Calculated properties

RbCu2TaSe4 [Ama2] | r²SCAN+rVV10 and r²SCAN | piezoelectric stress coefficient e33 maximized over crystal orientation 0.17 C/m2 | max. longitudinal piezo coefficient d 6.2 pC/N | maximum shear piezoelectric coefficient d 14.8 pC/N | abs(dh) 1.0 pC/N | maximum longitudinal piezoelectric voltage coefficient g33* 82.7 mV m/N | (k_t²)_max 0.9 %